Calculated properties

At the PBE+D3(BJ) level, an atomically thin sheet of 4H-SnS₂ in P6₃mc, #186 (5 monolayers) shows a cleavage energy of 0.3 J m-2.
According to PBE, HfSnSi₂O₈ in P1, #1 has an average bond length from Hf to its 4 closest atoms of 1.948 Å.